Calculated properties

With PET-OMat-S (machine-learned potential), we obtain for a nanosheet of Hf2Sn2Te3SSe4 a ΔE_mix vs. isostructural 2D HfSnS2Se2 and 2D HfSnTe2Se2 of -0.057 meV per atom.